Calculated properties

- Ba2ZnO2F2 (space group I4/mmm), (105) surface, ending in half a plane of O over BaF, from the bulk band edges: HSE06 hybrid DFT IP 3.39 eV
- rhombohedral calcium titanium oxide (Ca₂Ti₇O₁₆) (space group #148), (022̄1)-oriented surface, O-terminated, with 3 O and Ti beneath, from the bulk band edges: HSE06 hybrid DFT IP 7.65 eV
- monoclinic silver tin selenide (Ag₂Sn₃Se₄) (space group #12), (001)-oriented surface, Ag-terminated, with Se beneath, from the bulk band edges: HSE06 hybrid DFT IP 5.12 eV
- triclinic gadolinium niobium oxide (Gd₃NbO₇) (space group #2), (102)-oriented surface, O-terminated, with O and O beneath, from the bulk band edges: r2SCAN meta-GGA IP 6.39 eV
- Al2(SeO4)3 (space group R-3), (01-12) surface, ending in half a plane of O over half a plane of O and O, from the bulk band edges: HSE06 hybrid DFT IP 10.48 eV
- tetragonal CdCu₂Se₄Si (103) surface (space group #121), Cu-terminated, with Se beneath, from the bulk band edges: r2SCAN meta-GGA IP 5.07 eV
- tetragonal holmium orthovanadate (110) surface (space group #141), terminated by 2 O, with HoV beneath, from the bulk band edges: r2SCAN meta-GGA (remark: 4f levels left out) IP 8.23 eV
- SrCa5O6 (space group C2/m), (111) surface, ending in Ca2O2 over SrCaO2, from the bulk band edges: r2SCAN meta-GGA IP 4.28 eV
- monoclinic sodium copper fluoride (Na₂CuF₄) (space group #14), (111̄)-oriented surface, NaF-terminated, with F, F, NaF and 2 Cu beneath, from the bulk band edges: r2SCAN meta-GGA IP 5.71 eV
- orthorhombic rubidium platinum sulfide (Rb₂PtS₂) (space group #71), (001)-oriented surface, Rb-terminated, with PtS₂ beneath, from the bulk band edges: HSE06 hybrid DFT (remark: The ionisation energy lies outside the usual range, so it may be wrong) IP 2.28 eV
- tetragonal Ba₂F₂Mn₂OSe₂ (101) surface (space group #139), Ba-terminated, with F beneath, from the bulk band edges: r2SCAN meta-GGA IP 2.52 eV
- 2H-aluminium phosphide (112̄0) surface, AlP-terminated, with AlP beneath, from the bulk band edges: r2SCAN meta-GGA IP 5.82 eV
- hexagonal ordered Ba₀.₅Sr₀.₅As (101̄1) surface (space group #189), terminated by half a layer of Sr, with BaAs beneath, from the bulk band edges: r2SCAN+rVV10 IP 2.94 eV
- orthorhombic gallium iridium sulfide (GaIrS) (space group #31), (010)-oriented surface, S-terminated, with Ir beneath, from the bulk band edges: r2SCAN meta-GGA IP 6.60 eV
- monoclinic Br₂F₁₀Ge (011) surface (space group #14), terminated by F (out of 3 F), with F, Br, F, F, 2 F (out of 3 F) and BrF beneath, from the bulk band edges: r2SCAN+rVV10 IP 8.65 eV
- rhombohedral silver magnesium fluoride (AgMgF₃) (space group #167), (011̄2)-oriented surface, AgF-terminated, with F beneath, from the bulk band edges: r2SCAN meta-GGA IP 6.55 eV
- trigonal O₆RhSrTe (0001) surface (space group #149), terminated by half a layer of Sr, with 3 O beneath, from the bulk band edges: HSE06 hybrid DFT IP 4.51 eV
- tetragonal Bi₂Cu₂O₂STe (101) surface (space group #99), S-terminated, with Cu beneath, from the bulk band edges: HSE06 hybrid DFT IP 5.09 eV
- tetragonal ordered CuIn₀.₅Al₀.₅S₂ (001) surface (space group #121), terminated by half a layer of Cu, with 2 S beneath, from the bulk band edges: HSE06 hybrid DFT IP 5.54 eV
- triclinic lithium sodium carbonate (010) surface (space group #1), Li-terminated, with Li and O beneath, from the bulk band edges: r2SCAN meta-GGA IP 5.36 eV
- Pr2SiO4(CN2) (space group P-1), (010) surface, ending in N over O, from the bulk band edges: r2SCAN meta-GGA (remark: 4f levels left out) IP 6.00 eV
- rhombohedral ordered Ba₃.₅Ca₀.₅IrO₆ (101̄1) surface (space group #155), Ba-terminated, with O beneath, from the bulk band edges: HSE06 hybrid DFT (remark: The ionisation energy lies outside the usual range, so it may be wrong) IP 3.61 eV
- tetragonal ordered Hf₀.₅Zr₀.₅O₂ (110) surface (space group #109), terminated by 2 O, with HfZr beneath, from the bulk band edges: HSE06 hybrid DFT IP 8.61 eV
- monoclinic strontium aluminum phosphide (Sr₃Al₂P₄) (space group #15), (101)-oriented surface, Al-terminated, with P beneath, from the bulk band edges: r2SCAN meta-GGA IP 3.83 eV